Calculations on the (10-10) ZrTiSn surface in P-62m (d_slab = 6.4 Å) with r²SCAN+SOC (remark: doubtful: it includes the strain energy of another functional's geometry) yield a γ_surf of 2.0 J/m^2. With r²SCAN+D3(BJ)+SOC, we obtain for the (11-20) NbRuGe surface in P-6m2 (d_slab = 6.4 Å) a γ_surf of 2.8 J/m^2.